compound	symmetry	case	method	remark	result
tetragonal PrMnO4	I41/amd	(110) facet, slab: large	the study of adsorption in HSE06+D4 (starting from r2SCAN's structures)	-	OH adsorption energy (HSE06+D4) 1.873 eV
Pd7SnP2	I4/mmm	interstitial He	r2SCAN	-	Δμ_tot of the cell upon incorporation of a single He atom 0.00 Bohr magnetons
tetragonal K2SnTe5	I4/mcm	-	r2SCAN+rVV10	-	E_form -0.65 eV/atom
rhombohedral YbAl3(BO3)4	R32	-	r2SCAN	-	bulk modulus B0 205 GPa
rhombohedral Ga6Si5	R-3c	elements: metals	r2SCAN	-	lowest energy change on exchanging the positions of two dissimilar atoms 0.22 eV
trigonal Ti2Re	P-3m1	-	r2SCAN+rVV10	-	G-modulus 77 GPa; elastic modulus (E) 205 GPa
Ba8HfTi7O24	I4mm	-	r2SCAN+rVV10	-	magnetization M 0.00 Bohr magnetons per atom
orthorhombic Y3SbO7	Cmcm	-	G0W0@r2SCAN	-	computed Eg^QP (G₀W₀) 5.51 eV
triclinic CdZn7Ti8N16	P1	-	r2SCANh	-	V/N 12.1 Å^3/atom
tetragonal Pt8Te	I4/mmm	-	r2SCAN	-	bulk modulus B0 236 GPa
KInTe2	I4/mcm	(100) surface	r2SCAN	-	surface energy σ 0.19 J m-2
cubic ZrRh	Pm-3m	-	r2SCAN	-	G-modulus 24 GPa; elastic modulus (E) 70 GPa
spinel Y2MgS4	-	-	HSE06	-	E_form -2.12 eV/atom
monoclinic HfNi3P2	C2/m	-	r2SCAN	-	G-modulus 82 GPa; elastic modulus (E) 218 GPa
NbMn2Ni9	P4/mmm	-	r2SCAN	-	V/N 11.5 Å^3/atom
Ho2CuS	Cmcm	-	r2SCAN	4f moments left out	magnetization M 0.00 Bohr magnetons per atom